Computed values

Compound	Symmetry	Theory	D(E) averaged from about 0.4 eV below to about 0.4 eV above EF [states/eV per atom]
Sr3GaO	Pm-3m	HSE06	0.557
hexagonal Au7Al3	P63mc	r2SCAN+SOC	0.273